DFT results

Calculations on monoclinic Cs2CdPH (No. 11) with DFT-PBEsol yield an absorption edge at α = 10 μm⁻¹ of 1.811 eV, a reflectivity at 589 nm of 27.92 %, a refractive index n (λ = 589 nm) of 3.091, a k at 589 nm of 0.644, a refractive index n (λ = 193 nm) of 1.164 and a k at 193 nm of 1.123. Calculations on rhombohedral Ge2STe (No. 160) ((0001) biaxial strain, ε = -0.75%) with DFT-PBEsol yield a min. optical phonon freq. at Γ (imag. as negative) of 62.40 1/cm. Calculations on trigonal Pb5CdSeTe5 (No. 156) with LAK yield a hole effective mass (harmonic mean over directions) of 0.216 m_e. With DFT-HSE06, we obtain for orthorhombic Ba4SSe3 (No. 65) a computed minimum direct energy gap of 2.896 eV and a hole effective mass (harmonic mean over directions) of 0.514 m_e. With DFT-HSE06, we obtain for monoclinic BaSiP2O8 (No. 12) a computed band gap of 7.43 eV. Calculations on Pt2NiCu9 (Cmmm) (+4.5% biaxial strain in the (001) plane) with PET-OMat-S (machine-learned potential) yield a volume per atom of 12.6 Å3/atom. With DFT-r2SCAN, we obtain for AgCu (P4/mmm) (-2.25% uniaxial strain along [110], other dimensions held) a mean nearest-neighbour distance of 2.683 Å, a minimum first-shell coordination distance d_min of Ag of 2.683 Å and a longest center-to-vertex distance in the Ag coordination polyhedron of 2.743 Å. Calculations on tetragonal Hf5Te4 (No. 87) with DFT-HSE06 yield a computed band gap of 0.00 eV. Calculations on trigonal In3Al3P4As2 (No. 156) with rSCAN (remark: doubtful: it includes the strain energy of another functional's geometry) yield an enthalpy of formation of -0.52 eV per atom. Calculations on Ge5Si10C (P3m1) with GFN1-xTB (tight binding) yield a DOS within ~0.4 eV of EF of 0.153 states/eV per atom. With v2-sregTM, we obtain for wurtzite gallium monoarsenide (strained +3.6% in shear between [0001] and [1-100]) an electron effective mass of 0.05 m_e. Measurements on unstrained GaAs (zincblende, F-43m) find an electron mass of 0.068 m_e (300 K). Calculations on tetragonal Rb3TcO4 (No. 121) (+1% axial strain in the [100] direction) with DFT-r2SCAN yield an electron effective mass of 1.67 m_e. Calculations on Ag4Ru5 (I4/mmm) with MACE-MPA-0 (machine-learned potential) yield a B0 of 152 GPa. Calculations on orthorhombic Cd4SeSPo2 (No. 39) with DFT-r2SCAN yield a relative energy vs. I-4 ordering of 1.356 meV/atom. With WC, we obtain for LaMn2SiN (Cmcm) (remark: doubtful: it includes the strain energy of another functional's geometry) an enthalpy of formation of -0.86 eV per atom. Calculations on CoPd3Pt3 (R3m) (spins alternating (0001) planes) with DFT-r2SCAN yield a net spin moment of 0.00 μB per atom.